According to DD-PBE0 on HSE06 geometries, the complex formed by boron substituting for gallium and the arsenic vacancy in zinc-blende gallium arsenide (charge 0, spin 1/2, about Cs symmetry, nucleus: Ga with 4 As at 2.44 to 2.49 Å, 3.9 Å from the atom with the most spin, mean of 2 alike) (remark: this charge is never the stable one; the isotropic part lacks core polarization) has an isotropic ⁶⁹Ga hyperfine coupling a of 63.0 MHz and an axial ⁶⁹Ga hyperfine coupling b (A∥ = a + 2b) of 1.36 MHz.

At the r²SCAN+rVV10//rev-vdW-DF2 level, CH3CH2I(a) → CH2CH2I(a) + H(a) on Ru(0001) precovered with 0.6 p-cymene/nm² (1.59 nm² cell, cymene: p-cymene) (remark: the same calculation in rev-vdW-DF2 missed its lab check on clean surfaces' barriers; the saddle is mainly another motion than the bond's breaking; a reactant or product has no intact minimum; the clean surface's cell may differ in width; the clean surface's value is doubtful; further bonds break past the saddle) shows an energy of the transition state less that on the clean surface, both relative to the gas of 0.21 eV.

At the r²SCAN on HSE06 geometries level, the complex formed by aluminum substituting for zirconium and hafnium substituting for zirconium in monoclinic zirconia (P21/c, #14) (charge 0, spin 1/2, about C1 symmetry, nucleus: O with 3 Zr at 2.03 to 2.18 Å, 2.97 Å from the atom with the most spin) (remark: a lower, rearranged state exists; in a test radical the isotropic part was over 25% off the all-electron value) shows an isotropic ¹⁷O hyperfine coupling a of -4.67 MHz and an axial ¹⁷O hyperfine coupling b (A∥ = a + 2b) of -4.70 MHz.

According to LAK on r²SCAN geometries, an O atom (bonded to 1 In, 1 Ga and 2 Zn; 2.99 Å from the defect) at an O vacancy holding one H (charge -1; as H on metal; the missing O was bonded to 2 In and 2 Zn; nearest metals Zn at 1.9 Å, In at 2.1 Å, Zn at 2.7 Å, In at 3.0 Å and Ga at 3.2 Å) in amorphous In-Ga-Zn oxide (In:Ga:Zn = 1:1:2) (remark: such values missed their lab check; a learned potential made the glass; metals trap two of the electrons, and in HSE06 such forms are almost never as stable as charge +1) has a quadrupole coupling C_Q of ¹⁷O of 1.82 MHz.

At the r²SCAN level, brittle cleavage along a (111) sheet of Ni solutes occupying Rh lattice sites in cubic Rh (rhodium) (Fm-3m, #225) (4.0 Ni atoms/nm² (1 per 4 primitive surface cells), charge-neutral supercell, cleaved between atomic layers 2.19 Å apart) (remark: r2SCAN probably overstates the clean faces' magnetism) shows a traction (at a rigid opening of 0.25 Å) of 28.4 GPa, a traction (at a rigid opening of 0.45 Å) of 33.4 GPa, a traction (at a rigid opening of 0.65 Å) of 31.7 GPa, a traction (at a rigid opening of 0.9 Å) of 25.9 GPa, a traction (at a rigid opening of 1.4 Å) of 14.6 GPa and a traction (at a rigid opening of 2.2 Å) of 4.88 GPa.

According to binary-encounter-Bethe (BEB) theory on G0W0 levels//ωB97X-D3(BJ), gaseous ScH(vinyl)2 (name: hydridodivinylscandium) (remark: not checked against measurements) has a peak total electron-impact ionization cross section of 15.2 Å² and an electron energy at the peak of the ionization cross section of 69 eV.

According to r²SCAN, an O atom (bonded to 1 In and 2 Zn; 3.01 Å from the defect) at an O vacancy (charge 0; the missing O was bonded to 1 In, 1 Ga and 2 Zn; nearest metals Ga at 1.6 Å, Zn at 1.7 Å, In at 2.1 Å, Zn at 2.6 Å and Ga at 3.3 Å) in In-Ga-Zn oxide (amorphous, 1:1:4 metal atomic ratio) (remark: not checked against measurements; a learned potential made the glass; with the core hole its sign may differ) has an initial-state O 1s binding-energy shift (relative to its element's mean in the defect-free film) of -0.06 eV and an initial-state O 1s binding-energy shift (relative to the same atom without the defect) of 0.07 eV.

At the r²SCAN+rVV10 with HSE06 band edges level, ruthenium at an interstitial site in cubic Al4Sb3As (P-43m, #215) (ordered alloy) (remark: a lower state may be missing) shows a zero phonon line (hole capture at charge 0) of 0.74 eV, a relaxation energy (hole capture at charge 0) of 0.12 eV, a mean phonon energy (hole capture at charge 0) of 26 meV, a lower bound on the Huang Rhys factor (hole capture at charge 0) of 4.4, a classical barrier to nonradiative capture (hole capture at charge 0) of 0.84 eV and an emission width at 300 K (hole capture at charge 0) of 0.19 eV.

At the DD-r²SCAN level, the complex formed by scandium substituting for magnesium and the oxygen vacancy in cubic MgO (magnesium oxide) (Fm-3m, #225) (global-minimum configuration found for each charge state) (remark: not checked against measurements) shows a lowest principal value of the elastic dipole (positive if it expands the crystal) (charge +1, Fermi level at the valence band top) of 6.9 eV, a middle principal value of the elastic dipole (positive if it expands the crystal) (charge +1, Fermi level at the valence band top) of 6.9 eV and a highest principal value of the elastic dipole (positive if it expands the crystal) (charge +1, Fermi level at the valence band top) of 7.4 eV.

According to one-shot HSE06 on r²SCAN+rVV10 orbitals and geometries, a free-standing (100) film of 6 cation layers cut from polar orthorhombic (Pca21) ZrO2 (polar axis c, 1×2 cell, bare, doped with 1 Ba for Zr and 1 O vacancy per 51 Å² cell, dopants in the outermost cation layer) (remark: the same calculation in r2SCAN+rVV10 missed its lab check; the doped film is only metastable) has a segregation energy from the film's middle (negative if favorable) of -2.669 eV per Ba.

At the level of a mean-field microkinetic model on rev-vdW-DF2 (worse than guessing on published processes), thermal ALD of ZrAl3 on Al-terminated D023-ZrAl3(110) from Zr(N(CH3)2)4, then Al(CH3)3 (doses: 10 Pa for 2 s then 100 Pa for 10 s, with 5 s purges) (remark: this model missed its lab check; growth from the precursor alone may be false; the model has no sink for the precursor's carbon, so any that stays limits growth; saturation is unsure, as dense layers rebuild the surface; no growth of ZrAl3, with solid C favoured; that may be false, as this functional puts deposition too far uphill; the precursor alone deposits more if its residues can form a compound) shows a net Al growth per cycle (300 °C) of 0.00 atoms/nm² and a net Zr growth per cycle (300 °C) of 0.00 atoms/nm².

At the HSE06 on r²SCAN geometries level, a Zn atom (bonded to 4 O; 2.78 Å from the defect) at an O vacancy (charge +2; the missing O was bonded to 1 In and 2 Zn; nearest metals In at 2.2 Å, Zn at 2.7 Å, Zn at 2.8 Å, Zn at 2.8 Å and Zn at 3.0 Å) in In-Ga-Zn oxide (amorphous, 5:1:6 metal atomic ratio) (remark: such values missed their lab check; a learned potential made the glass; includes a lasting rearrangement of the glass) shows a quadrupole coupling C_Q of ⁶⁷Zn of -45.4 MHz.